CoNiSb6 [C2/m]; PBE; formation energy: -0.2 eV/atom
CaF2-type Al2Pt, (001) in-plane biaxial strain of -1%; MACE-MPA-0 (machine-learned potential); energy relative to the unstrained cell: 1.266 meV/atom; mean in-plane stress, positive in tension: -1.150 GPa
AuPt2Fe [P4/mmm, tetragonal], in the FePt2Ni lattice; WC; magnetic moment: 0.9 μB/atom
Co3Te4 [Fd-3m, cubic]; PBE; magnetic moment: 0.0 μB/atom
Rb2GeSe3 [C2/m, monoclinic], uniaxial strain ∥ [001]: -2.4%; LDA; theoretical smallest direct gap: 1.371 eV
Mn2PBr [P3m1, trigonal]; LDA (remark: doubtful: the cell isn't fully relaxed); volume: 17 Å³/atom
Ge2Sc2Te5 [P-3m1, trigonal], P-3m1 atomic arrangement with 29% mixed pairs; rev-vdW-DF2; volume: 29 Å³/atom
MgCdTe2 [P3m1, trigonal]; PBEsol; formation energy: -0.6 eV/atom